Y3Fe2Ga3O12 garnet by HSE -> calculated energy gap 4.06 eV
brownmillerite dicalcium aluminate, (011) face by r²SCAN (remark: may be polar) -> surface energy 1.70 J m-2
Zr2PtSi2 (Immm, No. 71), (121) face, slab: large by r²SCAN -> r²SCAN adsorption energy of H -0.579 eV
InSbTe3 (R3m, No. 160) by the study of doping limits (r2SCAN+rVV10, against HSE06's band edges) -> EC − EF at the n-type doping limit -0.14 eV, p-type Fermi-level pinning energy above the valence-band maximum -0.28 eV